First-principles data

## GeSi₇V₄ in C2, #5
PBEsol results
⟨dNN⟩ (V site, 10-fold coordination): 2.580 angstrom

## Cd₃SnTe₄ in P4/mmm, #123, keeping the Pb₃SnTe₄ lattice
r2SCAN results
mean nearest-neighbour distance: 3.181 angstrom
⟨dNN⟩ (Cd site, 6-fold coordination): 3.239 angstrom

## Li6NBr3 in Fm-3m, at 12 GPa
PBEsol results
theoretical bandgap: 2.36 eV

## O₂PbSeTi in P4/mmm, #123
MACE-MPA-0 (machine-learned potential) results
arithmetic mean of the Voigt and Reuss shear moduli: 50.27 GPa
E_Hill: 129.0 GPa
elastic tensor component C11: 219.7 GPa
elastic tensor component C12: 114.3 GPa
elastic tensor component C13: 27.33 GPa
elastic tensor component C33: 155.9 GPa